{"formula": "Sr2Sc2O5", "sg": "P4/mmm", "xc": "DFT (r2SCAN)", "formation enthalpy [eV atom⁻¹]": -3.44}